Computed values

With MS-B86bl, we obtain for a neutral Li-on-Y antisite in Li2LaYTe4 (space group P2/m) (32-atom cell) (remark: doubtful: the moment doesn't fit the electron count, so bands are partly filled on this k-mesh) a total spin moment per cell of 1.011 μ_B and a maximum site-projected spin moment of 0.096 μ_B.
With DFT (r2SCAN), we obtain for a nitrogen-for-oxygen substitution (NO) (site 1 of 3) in CaSeO4 (calcium selenate) (space group Cmce) (1-in-16 replacement) a total spin moment per cell of 1 μ_B and a maximum site-projected spin moment of 0.629 μ_B.
With MS-B86bl, we obtain for a nitrogen-for-oxygen substitution (NO) (site 1 of 3) in ScMnO3 (space group P2_1/c) (1-in-24 replacement) (remark: not the ground state) a total spin moment per cell of 31 μ_B and a maximum site-projected spin moment of 3.704 μ_B.
Calculations on a sulfur-for-bromine substitution (SBr) in Cs2PdI2Br4 (space group I4/mmm) (1-in-16 replacement) with r2SCAN+rVV10 yield a total spin moment per cell of 1 μ_B and a maximum site-projected spin moment of 0.498 μ_B.
Calculations on neutral interstitial hydrogen (H_i) in AgCN4H4 (space group P-1) (40-site supercell) with DFT (LDA) yield a total spin moment per cell of 1 μ_B.
With DFT (LDA), we obtain for a neutral hydrogen vacancy defect (VH) in KH (potassium hydride) (space group Fm-3m) (32-site supercell) a total spin moment per cell of 1 μ_B and a maximum site-projected spin moment of 0.009 μ_B.
Calculations on a neutral lead vacancy defect (VPb) (next to 6 Te) in Pb4CdSTe4 (space group C2/m) (30-site supercell) with TASK (remark: doubtful: the moment doesn't fit the electron count, so bands are partly filled on this k-mesh) yield a total spin moment per cell of 1.523 μ_B and a maximum site-projected spin moment of 0.081 μ_B.
With HLE16, we obtain for an iron-for-mercury substitution (FeHg) in alpha-mercury(II) sulfide (1-in-12 replacement) a total spin moment per cell of 4 μ_B and a maximum site-projected spin moment of 3.458 μ_B.
With DFT (LDA), we obtain for a germanium-for-tin substitution (GeSn) in Cu2CoSnSe4 (copper cobalt tin selenide) (space group I-42m) (1-in-4 replacement) (remark: doubtful) a total spin moment per cell of 0.308 μ_B and a maximum site-projected spin moment of 1.486 μ_B.
Calculations on a calcium-for-sodium substitution (CaNa) (site 2 of 2) in Na3Sn2F6Cl (space group R-3c) (1-in-6 replacement) with DFT (r2SCAN) (remark: doubtful: the cells may be in different spin or electronic states, so their differences needn't come from the stated change) yield a total spin moment per cell of 0.500 μ_B and a maximum site-projected spin moment of 0.060 μ_B.
Calculations on a cadmium-for-bismuth substitution (CdBi) (site 3 of 4) in Bi4Ta2O11 (space group P-1) (1-in-8 replacement) with optB88-vdW yield a total spin moment per cell of 1 μ_B and a maximum site-projected spin moment of 0.160 μ_B.
Calculations on Cl substituting for O (site 4 of 5) in RbLaW2O8 (space group C2/m) (1 in 16) with mTASK yield a total spin moment per cell of 0.999 μ_B.